Compound; Symmetry; Method; Result
ZnZrO₃; R3c; r2SCAN meta-GGA; "high-frequency dielectric constant ε∞ 4.58; frequency of the softest optical mode at the Brillouin-zone center 90 cm-1; highest zone-centre vibrational frequency including the LO shift 737 cm-1"
Na₆BiTeF; Cmcm; r2SCAN meta-GGA; "high-frequency dielectric constant ε∞ 5.96; lowest optical phonon frequency 48 cm-1; highest zone-centre vibrational frequency including the LO shift 352 cm-1; frequency of Na vibrating in phase with its periodic images 153 cm-1"